DFT results

Task: estimate the r2SCAN result for a Ge_Al center in α-aluminum(III) oxide [R3̄c, No. 167] (in its lowest form at each charge) (remark: not checked against measurements).
Answer: V_rel (q = -1, E_F = VBM) 12.4 Å3, defect relaxation volume in charge state -1 at E_F = E_CBM 4.4 Å3, linear strain dependence of the formation energy under in-plane biaxial tension on (001), defect charge -1, Fermi level pinned at the valence band edge -471 meV/% and rate of change of formation energy with axial tensile strain, stress applied along [100] only, charge -1, electron chemical potential at the valence band maximum -166 meV/%